AgCuMgAlSe4 (I-4) | r2SCAN+rVV10 | density 4.73 g/cm^3 | energy above the lowest-energy combination of other phases 64 meV atom⁻¹ | E_coh per atom 3.67 eV atom⁻¹ | DOS at the Fermi level 0.60 per eV per atom
SrCa3Cl8 (Pm-3m, No. 221) | r2SCAN with the gap of HSE06, with independent particles | max. principal optical refractive index extrapolated to zero photon energy 1.72 | WDD single-effective-oscillator energy Eo 10.8 eV
InGaP2 (Pna21) | ensemble Monte Carlo (on r2SCAN's valleys corrected by HSE06) | relative decrease in electron velocity between the peak-velocity field and twice that field 22 % | peak electron drift velocity 1.48 10⁷ cm/s | field E at which electron vd reaches 90% of v_max 7.0 kV/cm | MC-simulated electron mobility μn along the applied field 3100 cm2/V·s | electron peak-velocity field 11 kV/cm | average electron energy at 20 kV/cm 0.177 eV
Ag4Cd4Ga3AlTe6Se6 (P1, No. 1) | DFT (r2SCAN) | energy above the lowest-energy combination of other phases 24 meV atom⁻¹ | E_coh per atom 2.89 eV atom⁻¹
Lu2FeCo3 (P4332, No. 212) | r2SCAN, quasi-harmonic to first order | r²SCAN orientation-averaged coefficient of linear thermal expansion at room temperature 11.8 ppm/°C | average linear thermal expansion coefficient from 300 to 1000 K calculated with r2SCAN 12.2 ppm/°C | average Grüneisen parameter at room temperature (r2SCAN) 1.62 | thermal pressure coefficient αK_T at room temperature calculated with r²SCAN 4.34 MPa/K
Ir2Te5 (P-1, No. 2) | DFT (r2SCAN) | rigidity modulus 53 GPa | modulus of elasticity 129 GPa
LaScTe2 (R-3m) | r2SCAN, from the optical spectrum | Drude plasma frequency 4.47 eV
Li8InGa7Te16 (P2, No. 3) | r2SCAN+rVV10 | total magnetic moment per atom 0.00 Bohr magnetons per atom